Within r2SCAN, an SnS-type monolayer of SnS (at +2% strain along the zigzag axis with the other axis held, in a form with the polar displacement turned along the zigzag axis, on the polar form's lattice) (remark: not checked against measurements) is found to have a relative energy (polar phase set to zero) of 201.30 meV per 4-atom cell.